Computed values

| Crystal | Symmetry | Method | Result |
|---|---|---|---|
| Hf3Ru4P4 | Immm | r2SCAN | Hf 5d partial density of states at the Fermi level per eV per Hf atom 0.45; Ru 4d partial density of states at the Fermi level per eV per Ru atom 0.58; P 3p partial density of states at the Fermi level per eV per P atom 0.13 |
| Y2ScIrGa3Ge2 | Amm2 | r2SCAN | Y 4d partial density of states at the Fermi level per eV per Y atom 0.39; Sc 3d partial density of states at the Fermi level per eV per Sc atom 0.52; Ir 5d partial density of states at the Fermi level per eV per Ir atom 0.16; Ga 4s partial density of states at the Fermi level per eV per Ga atom 0.012; Ga 4p partial density of states at the Fermi level per eV per Ga atom 0.12; Ge 4s partial density of states at the Fermi level per eV per Ge atom 0.013 |
| In10RhS10 | Pbam | r2SCAN+rVV10 | In 5s partial density of states at the Fermi level per eV per In atom 0.024; In 5p partial density of states at the Fermi level per eV per In atom 0.022; Rh 4d partial density of states at the Fermi level per eV per Rh atom 0.010; S 3p partial density of states at the Fermi level per eV per S atom 0.033 |
| Rh3Pd2Pt4 | C2/m | r2SCAN | Rh 4d partial density of states at the Fermi level per eV per Rh atom 1.43; Pd 4d partial density of states at the Fermi level per eV per Pd atom 0.71; Pt 5d partial density of states at the Fermi level per eV per Pt atom 1.01 |